With transition-state theory on ωB97M-V//PBE0-D3(BJ), we obtain for the gas-phase reaction BH2(OEt) → BH2(OH) + C2H4 (remark: not checked against measurements) a log10 of the high-pressure-limit unimolecular rate constant k∞ in s⁻¹ at 200 °C of -15.9, a log10 of the high-pressure-limit unimolecular rate constant k∞ in s⁻¹ at 300 °C of -10.7 and a log10 of the high-pressure-limit unimolecular rate constant k∞ in s⁻¹ at 400 °C of -7.0. Calculations on the gas-phase reaction In(NMe2) → InH + MeN=CH2 with transition-state theory on CCSD(T)//PBE0-D3(BJ) (remark: not checked against measurements; the saddle lies below the separated products) yield a log10 of the high-pressure-limit unimolecular rate constant k∞ in s⁻¹ at 200 °C of -1.2, a log10 of the high-pressure-limit unimolecular rate constant k∞ in s⁻¹ at 300 °C of 1.4 and a log10 of the high-pressure-limit unimolecular rate constant k∞ in s⁻¹ at 400 °C of 3.3. With transition-state theory on CCSD(T)//PBE0-D3(BJ), we obtain for the gas-phase reaction TeH(NEt2) → Te + HNEt2 (remark: not checked against measurements; the products need a change of spin) a log10 of the high-pressure-limit unimolecular rate constant k∞ in s⁻¹ at 200 °C of -1.3, a log10 of the high-pressure-limit unimolecular rate constant k∞ in s⁻¹ at 300 °C of 1.2 and a log10 of the high-pressure-limit unimolecular rate constant k∞ in s⁻¹ at 400 °C of 3.0. With transition-state theory on CCSD(T)//PBE0-D3(BJ), we obtain for the gas-phase reaction SbH2(OEt) → SbH3 + MeCHO (remark: not checked against measurements) a log10 of the high-pressure-limit unimolecular rate constant k∞ in s⁻¹ at 200 °C of -12.3, a log10 of the high-pressure-limit unimolecular rate constant k∞ in s⁻¹ at 300 °C of -7.8 and a log10 of the high-pressure-limit unimolecular rate constant k∞ in s⁻¹ at 400 °C of -4.6. With transition-state theory on r2SCAN-D4//PBE0-D3(BJ), we obtain for the gas-phase reaction GeH3(OiPr) → GeH3(OH) + propene (remark: not checked against measurements) a log10 of the high-pressure-limit unimolecular rate constant k∞ in s⁻¹ at 200 °C of -12.3, a log10 of the high-pressure-limit unimolecular rate constant k∞ in s⁻¹ at 300 °C of -7.7 and a log10 of the high-pressure-limit unimolecular rate constant k∞ in s⁻¹ at 400 °C of -4.5. Calculations on the gas-phase reaction TaCl4(NEtMe) → TaHCl4 + MeN=CHMe with transition-state theory on CCSD(T)//PBE0-D3(BJ) (remark: not checked against measurements; the saddle lies below the separated products) yield a log10 of the high-pressure-limit unimolecular rate constant k∞ in s⁻¹ at 200 °C of -5.1, a log10 of the high-pressure-limit unimolecular rate constant k∞ in s⁻¹ at 300 °C of -2.0 and a log10 of the high-pressure-limit unimolecular rate constant k∞ in s⁻¹ at 400 °C of 0.3. With transition-state theory on ωB97M-V//PBE0-D3(BJ), we obtain for the gas-phase reaction Al(NEtMe)3 → Al(NHMe)(NEtMe)2 + C2H4 (remark: not checked against measurements) a log10 of the high-pressure-limit unimolecular rate constant k∞ in s⁻¹ at 200 °C of -18.1, a log10 of the high-pressure-limit unimolecular rate constant k∞ in s⁻¹ at 300 °C of -12.6 and a log10 of the high-pressure-limit unimolecular rate constant k∞ in s⁻¹ at 400 °C of -8.7. With transition-state theory on CCSD(T)//PBE0-D3(BJ), we obtain for the gas-phase reaction AsH2(NEtMe) → AsH2(NHMe) + C2H4 (remark: not checked against measurements) a log10 of the high-pressure-limit unimolecular rate constant k∞ in s⁻¹ at 200 °C of -16.9, a log10 of the high-pressure-limit unimolecular rate constant k∞ in s⁻¹ at 300 °C of -11.6 and a log10 of the high-pressure-limit unimolecular rate constant k∞ in s⁻¹ at 400 °C of -7.8. Calculations on the gas-phase reaction AlH2(OEt) → AlH + EtOH with transition-state theory on ωB97M(2)//PBE0-D3(BJ) (remark: not checked against measurements) yield a log10 of the high-pressure-limit unimolecular rate constant k∞ in s⁻¹ at 200 °C of -20.0, a log10 of the high-pressure-limit unimolecular rate constant k∞ in s⁻¹ at 300 °C of -14.2 and a log10 of the high-pressure-limit unimolecular rate constant k∞ in s⁻¹ at 400 °C of -10.0. With transition-state theory on PBE0-D3(BJ), we obtain for the gas-phase reaction TiCp(NMe2)3 → TiCpH(NMe2)2 + MeN=CH2 (remark: not checked against measurements) a log10 of the high-pressure-limit unimolecular rate constant k∞ in s⁻¹ at 200 °C of -11.5, a log10 of the high-pressure-limit unimolecular rate constant k∞ in s⁻¹ at 300 °C of -7.3 and a log10 of the high-pressure-limit unimolecular rate constant k∞ in s⁻¹ at 400 °C of -4.4. With transition-state theory on ωB97M-V//PBE0-D3(BJ), we obtain for the gas-phase reaction SbH2(NEt2) → SbH + HNEt2 (remark: not checked against measurements; the products need a change of spin) a log10 of the high-pressure-limit unimolecular rate constant k∞ in s⁻¹ at 200 °C of -5.4, a log10 of the high-pressure-limit unimolecular rate constant k∞ in s⁻¹ at 300 °C of -2.2 and a log10 of the high-pressure-limit unimolecular rate constant k∞ in s⁻¹ at 400 °C of 0.1. With transition-state theory on CCSD(T)//PBE0-D3(BJ), we obtain for the gas-phase reaction Se(NEtMe)2 → Se(NHMe)(NEtMe) + C2H4 (remark: not checked against measurements) a log10 of the high-pressure-limit unimolecular rate constant k∞ in s⁻¹ at 200 °C of -16.4, a log10 of the high-pressure-limit unimolecular rate constant k∞ in s⁻¹ at 300 °C of -11.2 and a log10 of the high-pressure-limit unimolecular rate constant k∞ in s⁻¹ at 400 °C of -7.5.